Simulation summary

monoclinic Li2Ba2ZrSe3S2 [C2/m, No. 12] was studied in optB88-vdW (remark: doubtful: it includes the strain energy of another functional's geometry), where its mixing enthalpy with respect to C2/m Li2Ba2ZrS5 and C2/m Li2Ba2ZrSe5 equals 15.04 meV per atom.